TaTiRu2 in P4/mmm | DFT (r2SCAN) | TiRu–TaRu mixing energy (Pm3̄m endmembers as reference): -26.11 meV/atom | electronic DOS in a window of about ±0.4 eV centered on the Fermi energy: 1.049 states/eV per atom